DFT results

r2SCAN predicts that ZrIrBi (space group #216) has a density of 12.23 g/cm³, a mean distance to the nearest neighbour of 2.790 Å, a lattice constant a of 6.444 Å and a mean distance from the Bi site to its 4 nearest neighbours of 2.790 Å.
r²SCAN+D3(BJ)-ATM gives SrGaAlTe4 (space group #125) (remark: doubtful) a static dielectric constant of 11.
evGW@r²SCAN predicts that LiZrRhSn (space group #216) (-1.5% biaxial strain in the (001) plane) has a computed band gap of 1.7 eV.
PET-OMat-S (machine-learned potential) gives NaHg2GaS4 (space group #121) a lowest optical phonon at the zone centre (negative if imaginary) of 18.81 cm⁻¹.
HSE06 gives Ba2MgCd3Ge4 (space group C222) (+0.5% biaxial strain in the (001) plane) a computed band gap of 0.0 eV.
r2SCAN gives VCr2 (space group #139) (remark: without LO-TO splitting) a highest zone-center phonon of 367 cm-1.
r2SCAN gives Na2CdSnSeS3 (space group #1) a static dielectric constant of 7.
v2-sregTM gives Fr2AuCl5 (space group #123) a density of states within about 0.2 eV of the Fermi level of 0.453 states/eV per atom.